First-principles data

DFT (r2SCAN) gives Na3CaCoFe3O8 (space group P1) a net magnetization of 0.12 μB/atom.
HSEsol predicts that CdAl2Te4 (space group I-42m, #121) has a net magnetization of 0.00 μB/atom.
r²SCAN+U gives BaSmCuFeO5 (space group P4mm, #99) (remark: 4f moments left out) a net magnetization of 0.00 μB/atom.
r²SCAN+rVV10 predicts that CaBePH (space group P3m1) has a net magnetization of 0.00 μB/atom.
r²SCAN+rVV10 gives KMnFeP2 (space group Cmme, #67) a net magnetization of 0.00 μB/atom.
DFT (r2SCAN) gives Hf4Fe5Co2Ni (space group P2) a net magnetization of 0.98 μB/atom.
r²SCAN+rVV10 gives cubic barium bismuthate (space group Fm-3m, #225) a net magnetization of 0.00 μB/atom.
r²SCAN+rVV10 gives NbSeBr (space group Imm2, #44) a net magnetization of 0.00 μB/atom.
DFT (r2SCAN) predicts that CeLu2Si2C (space group P4/mmm, #123) has a net magnetization of 0.00 μB/atom.
DFT (r2SCAN) predicts that Hg2GeSe4 (space group I-4, #82) has a net magnetization of 0.00 μB/atom.
r²SCAN+U predicts that barium indium tantalate (space group Fm-3m, #225) has a net magnetization of 0.00 μB/atom.
DFT (r2SCAN) gives CuTa3Se6 (space group Cmc21, #36) a net magnetization of 0.00 μB/atom.
DFT (r2SCAN) gives Au4IrO4 (space group I4/m, #87) a net magnetization of 0.00 μB/atom.
DFT-PBE predicts that UHf2Mo2 (space group R-3m, #166) has a net magnetization of 0.05 μB/atom.
hybrid DFT (HSE06) gives La3AuO4 (space group P4/mmm, #123) a net magnetization of 0.00 μB/atom.
DFT-PBE predicts that BaWSiN4 (space group I-4, #82) has a net magnetization of 0.00 μB/atom.
DFT-PBE gives ScAlSi (space group Cmcm, #63) a net magnetization of 0.00 μB/atom.
DFT (r2SCAN) gives LiCd4As3 (space group Imm2, #44) a net magnetization of 0.00 μB/atom.
DFT (r2SCAN) predicts that NaMnO(PO4) (space group C2/c) has a net magnetization of 0.00 μB/atom.
DFT (r2SCAN) gives NiGa2Se4 (space group P1, #1) (remark: the magnetic order is undecided) a net magnetization of 0.00 μB/atom.
DFT (r2SCAN) predicts that ZnThN2 (space group P4/nmm) has a net magnetization of 0.00 μB/atom.
r²SCAN+rVV10 gives CsAgCd2Te3 (space group Ama2, #40) a net magnetization of 0.00 μB/atom.
HSEsol predicts that Ba2SrAg3P3 (space group P-6m2, #187) has a net magnetization of 0.00 μB/atom.
r²SCAN+U gives UHfO4 (space group R-3m, #166) (remark: the magnetic order is undecided) a net magnetization of 0.33 μB/atom.